We ran r2SCAN+rVV10 on monoclinic rubidium lithium hafnium selenide (RbLiHfSe₃) (space group P2₁/m, no. 11) and found that its mean electron effective mass is 0.73 electron masses.
We ran DFT (r2SCAN) on monoclinic thallium terbium tungsten oxide (TlTbW₂O₈) (space group C2/c, no. 15) and found that its hole mass (along b) is 1.3 m_e, its hole mass (at 5° from [10−1]) is 1.5 m_e and its hole mass (at 21° from [101]) is 1.8 m_e.
When hexagonal YMgTl intermetallic (space group P6̄2m, no. 189) is calculated with DFT (r2SCAN), the calculated band gap with spin-orbit coupling is 0.00 eV.
We ran DFT (r2SCAN) on tetragonal YCuGa₅ intermetallic (space group P4/mmm, no. 123) and found that its permittivity at 633 nm (ε1) is -10 and its permittivity at 633 nm (ε2) is 30.